Calculated properties

PET-MAD-S 1.6 (machine-learned potential) predicts that GaMo2B(11-20) surface in P63/mmc, hexagonal (7.7 Å thin film) has a surface energy σ of 2.9 J m-2.
PET-MAD-S 1.6 (machine-learned potential) predicts that Sc substituting for Mo in Mo in Im-3m (1 in 32) has an energy of substitution of -0.3 eV.
MACE-MPA-0 (machine-learned potential) predicts that TaW3 in Immm (remark: without LO-TO splitting) has a highest phonon wavenumber at q = 0 (without LO–TO splitting) of 203 cm⁻¹.
HSE06 predicts that Ga2Mn2Ge(10-10) surface in P-3m1, trigonal (10.6 Å thin film) has a computed energy band gap of 0.0 eV.